DFT results

r2SCAN-D4/SMD//B3LYP-D4 with 12 explicit outer waters gives the aqueous equilibrium [TiCl4(H2O)2] + Cl⁻ ⇌ [TiCl5(H2O)]⁻ + H2O (remark: the same calculation in ωB97M-V/SMD missed its lab check; the method's mean absolute error on like measurements is 1.9 log units) a log10 of the stability constant at 25 °C of -5.2. r2SCAN-D4/SMD//B3LYP-D4 with 12 explicit outer waters gives the aqueous equilibrium [Co(NH3)2(H2O)4]²⁺ + NH3 ⇌ [Co(NH3)3(H2O)3]²⁺ + H2O (remark: the same calculation in ωB97M-V/SMD missed its lab check; the method's mean absolute error on like measurements is 1.9 log units) a log10 of the stability constant at 25 °C of 2.2. ωB97M-V/SMD//B3LYP-D4 with no outer waters predicts that the aqueous equilibrium [Ni(H2O)6]²⁺ + C6H4NO2⁻ ⇌ [Ni(C6H4NO2)(H2O)4]⁺ + 2 H2O (ligand, in any protonation state: picolinate) (remark: this method missed its lab check; the method's mean absolute error on like measurements is 8.1 log units) has a log10 of the stability constant at 25 °C of 13.5 and a standard free energy of reaction (ΔG°_r, 25 °C) of -76.9 kJ mol⁻¹. PBE0-D3(BJ)/SMD//B3LYP-D4 with no outer waters predicts that the reaction [MnF(H$_{2}$O)$_{5}$]⁺ + F⁻ ⇌ [MnF$_{2}$(H$_{2}$O)$_{4}$] + H$_{2}$O in aqueous solution (remark: the same calculation in ωB97M-V/SMD missed its lab check; the method's mean absolute error on like measurements is 8.8 log units) has a log10 of the stability constant at 25 °C of 10.5. ωB97M-V/SMD//B3LYP-D4 with no outer waters predicts that the aqueous equilibrium [Cu(H2O)6]²⁺ + CH3O3S⁻ ⇌ [Cu(CH3O3S)(H2O)5]⁺ + H2O (ligand, in any protonation state: methanesulfonate) (remark: this method missed its lab check; the method's mean absolute error on like measurements is 8.1 log units) has a log10 of the stability constant at 25 °C of 2.7 and a standard free energy of reaction (ΔG°_r, 25 °C) of -15.5 kJ mol⁻¹. PBE0-D3(BJ)/SMD//B3LYP-D4 with no outer waters gives the aqueous complexation reaction [Ga(C$_{3}$H$_{4}$N$_{2}$)(H$_{2}$O)$_{5}$]3+ + C$_{3}$H$_{4}$N$_{2}$ = [Ga(C$_{3}$H$_{4}$N$_{2}$)$_{2}$(H$_{2}$O)$_{4}$]3+ + H$_{2}$O (ligand, in any protonation state: pyrazole) (remark: the same calculation in ωB97M-V/SMD missed its lab check; the method's mean absolute error on like measurements is 8.8 log units) a log10 of the stability constant at 25 °C of 3.7. ωB97M-V/SMD//B3LYP-D4 with 12 explicit outer waters plus a DLPNO-CCSD(T) correction found without them gives [In(H$_{2}$O)$_{6}$]³⁺(aq) + HS⁻(aq) ⇌ [In(HS)(H$_{2}$O)$_{5}$]²⁺(aq) + H$_{2}$O (ligand, in any protonation state: sulfide) (remark: the same calculation in ωB97M-V/SMD missed its lab check; the method's mean absolute error on like measurements is 2.3 log units) a log10 of the stability constant at 25 °C of 11.0. PBE0-D3(BJ)/SMD//B3LYP-D4 with 12 explicit outer waters predicts that the substitution of CH$_{4}$N$_{2}$O for H$_{2}$O in aqueous [Co(H$_{2}$O)$_{6}$]²⁺ to form [Co(CH$_{4}$N$_{2}$O)(H$_{2}$O)$_{5}$]²⁺ (ligand, in any protonation state: urea) (remark: the same calculation in ωB97M-V/SMD missed its lab check; the method's mean absolute error on like measurements is 2.2 log units; a structure keeps a stray imaginary mode) has a log10 of the stability constant at 25 °C of 1.3. PBE0-D3(BJ)/SMD//B3LYP-D4 with no outer waters gives the aqueous-phase equilibrium with reactants [Cu(H$_{2}$O)$_{4}$]⁺ + C$_{2}$H$_{4}$N$_{4}$ and products [Cu(C$_{2}$H$_{4}$N$_{4}$)(H$_{2}$O)$_{2}$]⁺ + 2 H$_{2}$O (ligand, in any protonation state: 3-amino-1,2,4-triazole) (remark: the same calculation in ωB97M-V/SMD missed its lab check; the method's mean absolute error on like measurements is 8.8 log units) a log10 of the stability constant at 25 °C of 8.0. r2SCAN-D4/SMD//B3LYP-D4 with no outer waters gives the aqueous complexation reaction [Al(H$_{2}$O)$_{6}$]3+ + C$_{6}$H$_{15}$NO$_{3}$ = [Al(C$_{6}$H$_{16}$NO$_{3}$)(OH)(H$_{2}$O)$_{4}$]3+ + H$_{2}$O (ligand, in any protonation state: triethanolamine) (remark: the same calculation in ωB97M-V/SMD missed its lab check; the method's mean absolute error on like measurements is 8.8 log units) a log10 of the stability constant at 25 °C of 12.9. r2SCAN-D4/SMD//B3LYP-D4 with no outer waters predicts that the aqueous equilibrium [Al(H2O)6]³⁺ + NCS⁻ ⇌ [Al(NCS)(H2O)5]²⁺ + H2O (ligand, in any protonation state: thiocyanate) (remark: the same calculation in ωB97M-V/SMD missed its lab check; the method's mean absolute error on like measurements is 8.8 log units) has a log10 of the stability constant at 25 °C of 8.6. r2SCAN-D4/SMD//B3LYP-D4 with 12 explicit outer waters gives the substitution of C$_{3}$H$_{4}$N$_{2}$ for H$_{2}$O in aqueous [Fe(H$_{2}$O)$_{6}$]²⁺ to form [Fe(C$_{3}$H$_{4}$N$_{2}$)(H$_{2}$O)$_{5}$]²⁺ (ligand, in any protonation state: imidazole) (remark: the same calculation in ωB97M-V/SMD missed its lab check; the method's mean absolute error on like measurements is 1.9 log units) a log10 of the stability constant at 25 °C of 4.5. r2SCAN-D4/SMD//B3LYP-D4 with no outer waters gives the aqueous-phase ligand exchange [Cu(H$_{2}$O)$_{4}$]⁺ + C$_{6}$H$_{4}$N$_{3}$⁻ → [Cu(C$_{6}$H$_{4}$N$_{3}$)(H$_{2}$O)] + 3 H$_{2}$O (ligand, in any protonation state: benzotriazole) (remark: the same calculation in ωB97M-V/SMD missed its lab check; the method's mean absolute error on like measurements is 8.8 log units) a log10 of the stability constant at 25 °C of 13.6. ωB97M-V/SMD//B3LYP-D4 with 12 explicit outer waters plus a DLPNO-CCSD(T) correction found without them gives [Ga(H$_{2}$O)$_{6}$]³⁺(aq) + C$_{2}$F$_{3}$O$_{2}$⁻(aq) ⇌ [Ga(C$_{2}$F$_{3}$O$_{2}$)(H$_{2}$O)$_{5}$]²⁺(aq) + H$_{2}$O (ligand, in any protonation state: trifluoroacetate) (remark: the same calculation in ωB97M-V/SMD missed its lab check; the method's mean absolute error on like measurements is 2.3 log units) a log10 of the stability constant at 25 °C of 3.5. ωB97M-V/SMD//B3LYP-D4 with 12 explicit outer waters predicts that the formation of [Co(C$_{3}$H$_{6}$NO$_{2}$)(H$_{2}$O)$_{4}$]⁺ from [Co(H$_{2}$O)$_{6}$]²⁺ and C$_{3}$H$_{6}$NO$_{2}$⁻ with release of 2 H$_{2}$O in aqueous solution (ligand, in any protonation state: L-alaninate) (remark: this method missed its lab check; the method's mean absolute error on like measurements is 1.8 log units) has a log10 of the stability constant at 25 °C of 7.9 and a standard free energy of reaction (ΔG°_r, 25 °C) of -45.3 kJ mol⁻¹. ωB97M-V/C-PCM//B3LYP-D4 with no outer waters predicts that the displacement of one H$_{2}$O from [Ru(NO$_{3}$)(H$_{2}$O)$_{5}$]²⁺(aq) by NO$_{3}$⁻(aq) to form [Ru(NO$_{3}$)$_{2}$(H$_{2}$O)$_{4}$]⁺(aq) (ligand, in any protonation state: nitrate) (remark: the same calculation in ωB97M-V/SMD missed its lab check) has a log10 of the stability constant at 25 °C of 9.3.